Simulation summary

Within PET-OMat-S (machine-learned potential), CoPd2Ni2 in I4mm (remark: without LO-TO splitting) is found to have a highest zone-center phonon frequency of 253 cm-1.

Within DFT (LDA), the (101̄0) face of C14 Laves phase MgZn₂ (4.5 Å film) is found to have a work function of 3.36 eV.